Calculations on interstitial In near the interface of amorphous Al2O3 on amorphous InGaZn4O7 (4.6 Å into the amorphous Al2O3 from interface 1, bonded to 5 O at charge +3, bonded to 1 Al + 3 O at charge +1) with HSE06 (remark: one site in one model; a metastable level; not converged with the cell's size; this method missed its lab check; includes rebonding) yield a vertical level above valence band of amorphous InGaZn4O7 (charge +1 to +2) of 0.69 eV, a relaxation energy after the vertical transition (charge +1 to +2) of 1.45 eV and a mass-weighted displacement ΔQ between the charge states (+2/+1) of 3.9 amu^½ Å.